First-principles data

Compound; Case; Theory; Remark; Result
amorphous SiO2 with 4.1 F per nm²; etch step (*O)3SiF + CHF3(g) → (*O)2SiF2 + *OCHF2 (CHF3 breaking the Si-O back bond), at the Si that starts bonded to F at 1.56, O at 1.61, O at 1.62 and O at 1.64 Å, whose 1.64 Å bond breaks, 1.45 nm² cell; HSE06-D3(BJ)//r2SCAN+rVV10; "r2SCAN+rVV10 missed its lab check on barriers; a lower path may exist; one patch of a glass that a learned potential made; one site of one small amorphous model; the surface is metastable, as it has a lower form"; "reaction barrier measured from the adsorbed initial state 3.13 eV; E(TS) − E(separated reactants) 2.81 eV; reverse barrier height 4.08 eV; ΔE‡_overall (maximum of Ej − Ei with state j after state i) 3.13 eV"
otherwise chlorine-terminated Ge(001) 2x1 surface; reaction Si3H8(g) → SiH(SiH3)2* + H* (dissociative adsorption) at the two atoms of one dimer (bare Ge and bare Ge), 2.56 nm² slab cell; HSE06-D3(BJ)//r2SCAN+rVV10 with a ωB97M-V cluster correction; r2SCAN+rVV10 missed its lab check on barriers; "activation energy with respect to the adsorbed reactant 0.75 eV; apparent activation energy (TS relative to the separated reactants) -0.24 eV; activation energy of the reverse reaction 1.75 eV; overall barrier height, largest energy difference between any state and a later, higher one 0.75 eV"
Si(100)-(2×1), with one H on each dimer atom; etch step (*Si)2(*SiH)Si• + IF5(g) → (*Si)2(*SiH)SiF + IF4(g) (the dangling bond taking F from IF5), 1.18 nm² cell; RPBE//r2SCAN+rVV10; "r2SCAN+rVV10 missed its lab check on barriers; semilocal DFT tends to lower or remove radicals' barriers"; "reaction barrier measured from the adsorbed initial state -0.18 eV; E(TS) − E(separated reactants) 0.03 eV"
AlN(0001):H; "reaction H2O(g) + H* → OH* + H2(g) (exchange with a surface group; the molecule's H atom bonds to the surface group's H atom, and the rest of the molecule stays on the surface) at a surface Al atom, three-quarters of the surface atoms H-terminated, A = 1.00 nm² per cell"; RPBE//r2SCAN+rVV10; "not checked against measurements; a higher saddle may lie on the way; the saddle covers only a later part of the step; the saddle may be that of another motion"; "activation energy with respect to the adsorbed reactant 0.38 eV; apparent activation energy (TS relative to the separated reactants) -1.10 eV"
bare (110) surface of In0.5Ga0.5As; "etch step *GaF + HF(g) → *GaF-F + H (on 1 As) (HF splitting its H-F bond; once the site has reacted with 1 HF), periodic slab with a lateral area of 1.46 nm²"; HSE06-D3(BJ)//r2SCAN+rVV10; "not checked against measurements; a higher saddle may lie on the way; the alloy is an ordered stand-in"; "reaction barrier measured from the adsorbed initial state 1.19 eV; E(TS) − E(separated reactants) 0.20 eV; reverse barrier height 0.28 eV"
bare β-Si3N4(0001); "reaction SiCl3* → SiCl2* + Cl* (further dissociation; following Si2Cl6 → SiCl3* + SiCl3*; the grafted Si is bonded to one N of the surface; SiCl3 = trichlorosilyl), 1.50 nm² cell"; RPBE//r2SCAN+rVV10; "not checked against measurements; the starting surface has a lower form"; activation barrier 0.57 eV
fivefold site of ScF3(100); "ligand transfer F* + Al(CH3)3 → CH3* + AlF(CH3)2, which hands CH3 to a top Sc atom (originally bonded to 5 F; already with 1 CH3 in place of as many F), lateral cell area of 1.62 nm²"; r2SCAN+rVV10; "this method missed its lab check on barriers; a higher saddle may lie on the way; a lower path may exist; the barrier may be largely the molecule's release from another site; the saddle may be that of another motion"; "reaction barrier with respect to the adsorbed reactant 1.49 eV; energy of the transition state relative to the isolated reactants -0.45 eV; activation energy of the reverse reaction, measured from the adsorbed products 0.41 eV; effective activation energy Ea,eff (largest uphill climb from any state to a later one, desorption included) 3.29 eV"
bare Si0.5Ge0.5(100), with buckled dimers (p(2×2)); etch step CH3Cl(g) → CH3 (on 1 Ge) + Cl (on 1 Si) (CH3Cl breaking its C-Cl bond), 1.22 nm² cell; RPBE//r2SCAN+rVV10; "not checked against measurements; one random arrangement of the alloy"; "reaction barrier measured from the adsorbed initial state 0.25 eV; E(TS) − E(separated reactants) 0.36 eV; reverse barrier height 2.33 eV; ΔE‡_overall (maximum of Ej − Ei with state j after state i) 0.36 eV"
a-ZnSnO3; reaction Zn-O + H2O → Zn-OH + H-O of one molecule with one Zn-O bond, one scissile bond of 2.01 Å picked for a low-energy TS, attacked Zn centre bearing 4 O, departing O bearing 2 Sn and 1 Zn at 98° and 132° to the scissile bond; rev-vdW-DF2 on r2SCAN+rVV10 geometries; "barely checked against measurements; a learned potential made the glass; other bonds change too; probably about 0.2 eV too low, to judge by coupled cluster on molecules; the search is unsure in glasses with a metal"; energy barrier relative to the most stable pre-reaction complex at the bond 0.48 eV
a-CaMgSi2O6; reaction Si-O + HF → Si-F + H-O of one molecule with one Si-O bond, local environment of one typical 1.67 Å bond: 4 O around the attacked Si, 2 Si and 1 Ca around the leaving O, whose remaining bonds make 88° and 111° with that bond; PBE0-D3(BJ) on r2SCAN+rVV10 geometries; "barely checked against measurements; a learned potential made the glass; other bonds change too; probably about 0.2 eV too low, to judge by coupled cluster on molecules; the search is unsure in glasses with a metal; includes the molecule's move from another atom, where it may react more easily"; energy barrier relative to the most stable pre-reaction complex at the bond 1.36 eV
amorphous Al2O3 with 7.2 F per nm²; ligand transfer F* + GeCl4 → Cl* + GeFCl3, which hands Cl to a top Al atom (originally bonded to 2 O and 2 F), 1.11 nm² cell; rev-vdW-DF2//r2SCAN+rVV10; "r2SCAN+rVV10 missed its lab check on barriers; a lower path may exist; one patch of a glass that a learned potential made; the surface is metastable, as it has a lower form"; "reaction barrier with respect to the adsorbed reactant 0.83 eV; energy of the transition state relative to the isolated reactants 0.34 eV; activation energy of the reverse reaction, measured from the adsorbed products 0.26 eV; effective activation energy Ea,eff (largest uphill climb from any state to a later one, desorption included) 0.86 eV"
3C-SiC(001)-2×1, otherwise covered with H; reaction SiHCl3(g) → SiHCl2* + Cl* (dissociative adsorption) at the two atoms of one dimer (bare Si and bare Si), 1.52 nm² slab cell; RPBE//r2SCAN+rVV10; r2SCAN+rVV10 missed its lab check on barriers; "activation energy with respect to the adsorbed reactant 0.09 eV; apparent activation energy (TS relative to the separated reactants) 0.38 eV; activation energy of the reverse reaction 2.04 eV; overall barrier height, largest energy difference between any state and a later, higher one 0.38 eV"